Simulation summary

B1 Hf3 N1 [R-3m] was studied in PBEsol, at 300 K with vibrations, where its finite-temperature volume V at 300 K (DFT-PBEsol, vibrations included) equals 14.42 Å³/atom.

Within r²SCAN+rVV10, Ge1 O2 [P-31m] is found to have a magnetization M of 0.00 μB per atom.

Al2 Ga1 Sc1 [P4/mmm] was studied in r²SCAN, where its total solar absorptance of a smooth, flat surface equals 39 %, its plasmonic quality factor −ε1/ε2 at 250 nm equals 0.51, its reflectance (250 nm) equals 60 % and its light transmittance τv of a layer of thickness 10 nm under daylight illumination equals 10 %.

Within r²SCAN, Ca2 H1 Hf1 N2 [P-3m1] (wavelength: 1550, thickness: 10) is found to have a 1550 nm reflectivity contrast between light polarizations of 35 points.

Sc1 Te2 Tl1 [R-3m] (temperature: 600, bands: hse06, doping: 20) was studied in Boltzmann transport at a constant relaxation time (r²SCAN's bands fitted to HSE06's, with spin-orbit coupling), where its n-type Seebeck coefficient S (CRTA, n = 10²⁰ cm⁻³, T = 600 K) equals -311 μV K⁻¹, its conductivity effective mass at an electron concentration of 10²⁰ cm⁻³ and 600 K equals 0.80 m₀, its n-type Nv*K* at 600 K and a carrier density of 10²⁰ cm⁻³ equals 5.8, its peak thermoelectric power factor (PF) for electrons at 600 K with a constant relaxation time of 10 fs equals 52.0 μW/(cm K²), its best-axis power factor S²σ at optimal electron doping at 600 K for a relaxation time of 10 fs equals 75.6 μW/(cm K²) and its best-to-worst-axis S²σ ratio at 600 K, at the electron concentration that maximises the best-axis S²σ equals 15.8.

Cd2 P2 Se6 [R-3] was studied in r²SCAN+D4, where its magnetization M equals 0.00 μB per atom.

Within r²SCAN, B2 Ca1 Rh3 [P6/mmm] is found to have a ρ_calc of 7.88 g/cc, an energy above the lowest-energy combination of other phases of -9 meV atom⁻¹, a crystal binding energy relative to isolated atoms of 5.80 eV per atom and a N(EF) of 0.18 per eV per atom.

Ag3 Au1 Cs4 I8 [P1] was studied in r²SCAN+rVV10, where its ρ_calc equals 5.27 g/cc and its crystal binding energy relative to isolated atoms equals 2.74 eV per atom.

Within r²SCAN+rVV10, Ga1 Hf1 In1 S5 [P-3m1] is found to have an E_f of -1.15 eV per atom.

Within r²SCAN+rVV10, Hg1 P2 Pd2 S2 [P21/c] is found to have a magnetization M of 0.00 μB per atom.

La1 Pt1 Si3 [I4mm] was studied in PBEsol, where its magnetization M equals 0.00 μB per atom.

Ba1 La2 Se4 [I-42d] was studied in r²SCAN, where its high-frequency dielectric constant ε∞ equals 7.45.

Ge1 Sc1 Zn1 [Pnma] (wavelength: 633, thickness: 10) was studied in PBE, for the best-conducting or the mean polarisation, where its ħω_p of the lowest plasmon (most conductive polarisation or polarisation average) equals 14.80 eV.

Ca3 In2 N4 [C2/m] was studied in r²SCAN, where its ε_elec from r2SCAN equals 6.64.

Cd4 K1 P3 [P4/mmm] was studied in r²SCAN, where its ρ_calc equals 4.84 g/cc, its energy above the lowest-energy combination of other phases equals 50 meV atom⁻¹ and its crystal binding energy relative to isolated atoms equals 2.17 eV per atom.

Within r²SCAN, Ag1 O1 [Pm-3n] is found to have an E_f of -0.12 eV per atom. In experiments on Ag2O2 (P21/c), the formation enthalpy is -5.8 kcal/mol (298 K).